Formula  Symmetry  Case  Theory  Remark  Result
Ti2CN  I41/amd  Al on Ti's site, an ordered alloy  PBEsol on r²SCAN geometries  not checked against measurements  dissolution energy of Al with elemental bulk Al and Ti as reference states 2.33 eV
cubic N1 Zr1  #225  Si(N), rich limits set by the pure elements or spontaneous vacancies, ignoring other compounds  optB86b-vdW on r²SCAN geometries  not checked against measurements  solution energy of Si under Zr-rich conditions, relative to bulk Si 2.28 eV; solution energy of Si under N-rich conditions, relative to bulk Si 5.10 eV
interstitially incorporated Zn in amorphous Al2O3  -  charge 0, mean over cells' lowest sites  PBEsol on r²SCAN geometries  not checked against measurements; a learned potential made the glass  E_sol (ref. bulk Zn) 1.73 eV; incorporation energy relative to an isolated Zn atom 0.14 eV
Al3Sc  Pm-3m  Cu on Al's site, rich limits set by the pure elements or spontaneous vacancies, ignoring other compounds  PBEsol on r²SCAN geometries  not checked against measurements  solution energy of Cu under Al-rich conditions, relative to bulk Cu 0.08 eV; solution energy of Cu under Sc-rich conditions, relative to bulk Cu -0.55 eV
TaSi2  P6222  Li on Ta's site, rich limits set by the pure elements or spontaneous vacancies, ignoring other compounds  r²SCAN  not checked against measurements  solution energy of Li under Ta-rich conditions, relative to bulk Li 2.29 eV; solution energy of Li under Si-rich conditions, relative to bulk Li 0.91 eV
Ru  P63/mmc  interstitial P, most stable site, P next to 6 Ru, P taken from P2 gas  r²SCAN  not checked against measurements; the small cell strains the interstitial, raising its energy  energy of solution ΔE_sol (ZPE not included) 2.40 eV; ZPE-corrected solution energy 2.47 eV
cubic Al2 Au1  #225  N at a vacancy trap on the Al sublattice, N next to 4 Al, one Au atom moved from its own site to a site of Al, including the vacancy's formation, N taken from N2 gas, removed Al referred to the pure element  r²SCAN+rVV10 on rescaled r²SCAN geometries  not checked against measurements  energy of solution ΔE_sol (ZPE not included) 1.85 eV; energy of solution corrected for zero-point vibrations using r2SCAN frequencies 1.86 eV
amorphous Y2O3  -  one H2O molecule, at one cell's lowest site, centred 2.21 Å from the nearest atom of the undisturbed glass, closest contact H to O 1.43 Å  PBE0-D3(BJ) on r²SCAN+rVV10 geometries  not checked against measurements; a learned potential made the glass; for the intact gas, which may also react with the glass  E(host + dissolved gas) − E(host) − E(free gas) -1.15 eV
an extra Cu atom in amorphous MgAl2O4  -  charge -1, Fermi level at mid-gap, mean over cells' lowest sites  r²SCAN  not checked against measurements; a learned potential made the glass  E_sol (ref. bulk Cu) 4.04 eV; incorporation energy relative to an isolated Cu atom 0.14 eV
F-doped silicon oxide (SiOF) with 7 at.% F (amorphous Si36F8O68 model)  -  one NH3 molecule, at one cell's lowest site, centred 2.38 Å from the nearest atom of the undisturbed glass, closest contact N to Si 2.05 Å  rev-vdW-DF2 on r²SCAN+rVV10 geometries  not checked against measurements; the glass is a bond-switching model  E(host + dissolved gas) − E(host) − E(free gas) -0.63 eV
tetragonal N1 Ti2  #136  Ru(N)  optB86b-vdW on r²SCAN geometries  not checked against measurements  solution energy of Ru relative to bulk Ru and N2 7.34 eV
Ga2O3 in the amorphous state  -  one H2 molecule, at one cell's lowest site, centred 2.66 Å from the nearest atom of the undisturbed glass, closest contact H to O 2.35 Å  r²SCAN+rVV10  not checked against measurements; a learned potential made the glass; for the intact gas, which may also react with the glass  E(host + dissolved gas) − E(host) − E(free gas) -0.12 eV; ZPE correction to the solution energy 0.10 eV
tetragonal Mo1 Si2  #139  Ru(Si)  PBEsol on r²SCAN geometries  not checked against measurements; may not be converged with the cell's size  dissolution energy of Ru with elemental bulk Ru and Si as reference states 3.62 eV
single Ru atom inserted into an amorphous SiN:H network with 20 at.% H  -  charge -1, Fermi level at mid-gap, mean over cells' lowest sites  HSE06 on r²SCAN geometries  not checked against measurements; the glass is a bond-switching model; the glass settled further in some cells  incorporation energy relative to an isolated Ru atom -3.12 eV
an extra Cu atom in amorphous SiOCN with 11% H  -  charge +1, Fermi level at mid-gap, mean over cells' lowest sites  HSE06 on r²SCAN geometries  not checked against measurements; the glass is a bond-switching model  incorporation energy relative to an isolated Cu atom -1.45 eV
cubic N1 W1  #221  Cu(N), rich limits set by the pure elements or spontaneous vacancies, ignoring other compounds  PBEsol on r²SCAN geometries  not checked against measurements  solution energy of Cu under W-rich conditions, relative to bulk Cu 2.35 eV; solution energy of Cu under N-rich conditions, relative to bulk Cu 3.44 eV
cubic Mo  #229  He(i), most stable site, He next to 4 Mo, He taken from He gas  r²SCAN  not checked against measurements  energy of solution ΔE_sol (ZPE not included) 5.38 eV; ZPE-corrected solution energy 5.47 eV
interstitially incorporated Mg in amorphous MgAl2O4  -  charge 0, mean over cells' lowest sites  HSE06 on r²SCAN geometries  not checked against measurements; a learned potential made the glass; charge or spin leaves the guest in some cells  incorporation energy relative to an isolated Mg atom -0.31 eV
hexagonal Si3 Ti5  #193  Sn(Ti), the lowest of the inequivalent sites, rich limits set by the pure elements or spontaneous vacancies, ignoring other compounds  RPBE on r²SCAN geometries  not checked against measurements  solution energy of Sn under Ti-rich conditions, relative to bulk Sn 2.11 eV; solution energy of Sn under Si-rich conditions, relative to bulk Sn 0.91 eV
cubic N1 Ti1  #225  Zn(Ti), rich limits set by the pure elements or spontaneous vacancies, ignoring other compounds  r²SCAN  not checked against measurements  solution energy of Zn under Ti-rich conditions, relative to bulk Zn 3.06 eV; solution energy of Zn under N-rich conditions, relative to bulk Zn 0.85 eV
cubic Ni3 Si1  #221  H at a vacancy trap on the Ni sublattice, H next to 5 Ni, including the vacancy's formation, H taken from H2 gas, removed Ni referred to the pure element  r²SCAN  not checked against measurements  energy of solution ΔE_sol (ZPE not included) 1.00 eV; ZPE-corrected solution energy 1.04 eV
tetragonal Al3 Ru2  #139  Cl at a vacancy trap on the Ru sublattice, Cl next to 4 Ru and 5 Al, one Al atom moved from its own site to a site of Ru, including the vacancy's formation, Cl taken from HCl with release of H2, removed Ru referred to the pure element  RPBE on rescaled r²SCAN geometries  not checked against measurements  energy of solution ΔE_sol (ZPE not included) 4.91 eV; energy of solution corrected for zero-point vibrations using r2SCAN frequencies 4.92 eV
SiO2 in the amorphous state  -  one CH4 molecule, at one cell's lowest site, centred 3.24 Å from the nearest atom of the undisturbed glass, closest contact H to O 2.65 Å  PBE0-D3(BJ) on r²SCAN+rVV10 geometries  not checked against measurements; a learned potential made the glass  E(host + dissolved gas) − E(host) − E(free gas) -0.34 eV
cubic C1 Ti1  #225  Cu(Ti), rich limits set by the pure elements or spontaneous vacancies, ignoring other compounds  RPBE on r²SCAN geometries  not checked against measurements  solution energy of Cu under Ti-rich conditions, relative to bulk Cu 4.93 eV; solution energy of Cu under C-rich conditions, relative to bulk Cu 4.43 eV
tetragonal Al3 Ti1  #139  Ta(Ti)  RPBE on r²SCAN geometries  not checked against measurements  dissolution energy of Ta with elemental bulk Ta and Ti as reference states 0.22 eV
interstitially incorporated In in amorphous Ti37Al27C36  -  relaxed from the largest voids, mean over sites  PBEsol on r²SCAN geometries  not checked against measurements; a learned potential made the glass  E_sol (ref. bulk In) 0.98 eV
interstitially incorporated Mo in amorphous GeO2  -  charge +2, Fermi level at mid-gap, mean over cells' lowest sites  HSE06 on r²SCAN geometries  not checked against measurements; a learned potential made the glass  incorporation energy relative to an isolated Mo atom -5.92 eV
trigonal N1 Nb2  #162  Ni(Nb), rich limits set by the pure elements or spontaneous vacancies, ignoring other compounds  PBEsol on r²SCAN geometries  not checked against measurements  solution energy of Ni under Nb-rich conditions, relative to bulk Ni 2.40 eV; solution energy of Ni under N-rich conditions, relative to bulk Ni 0.79 eV
HfO2 in the amorphous state  -  one H2 molecule, at one cell's lowest site, centred 2.18 Å from the nearest atom of the undisturbed glass, closest contact H to O 1.97 Å  rev-vdW-DF2 on r²SCAN+rVV10 geometries  not checked against measurements; a learned potential made the glass; for the intact gas, which may also react with the glass  E(host + dissolved gas) − E(host) − E(free gas) 0.21 eV
interstitially incorporated Cu in amorphous HfSiO4  -  charge +2, Fermi level at mid-gap, mean over cells' lowest sites  HSE06 on r²SCAN geometries  not checked against measurements; a learned potential made the glass  incorporation energy relative to an isolated Cu atom -1.95 eV
orthorhombic Ir1 Si1  #62  N at a vacancy trap on the Ir sublattice, N next to 3 Si and 1 Ir, including the vacancy's formation, N taken from N2 gas, removed Ir referred to the pure element  r²SCAN+rVV10 on rescaled r²SCAN geometries  not checked against measurements  energy of solution ΔE_sol (ZPE not included) 1.83 eV; energy of solution corrected for zero-point vibrations using r2SCAN frequencies 1.86 eV
one additional Ga atom in normal-density a-SiO2 (bond-switching model)  -  charge +1, Fermi level at mid-gap, mean over cells' lowest sites  HSE06 on r²SCAN geometries  not checked against measurements; the glass is a bond-switching model  incorporation energy relative to an isolated Ga atom -2.00 eV